[HSE06] GaCr2V2Se8 [Imm2]: calculated least direct gap = 0.27 eV
[HSE06] Ag1 I1 O6 Pt1 [P-31c, no. 163]: calculated least direct gap = 2.16 eV, calculated band gap with spin-orbit coupling = 2.10 eV, calculated least direct gap with spin-orbit coupling = 2.10 eV
[r²SCAN] As1 Na3 O1 S3 [Cmc21, no. 36]: calculated least direct gap = 2.67 eV
[HSE06] Cr2 O5 V1 [I41/amd, no. 141]: calculated least direct gap = 2.46 eV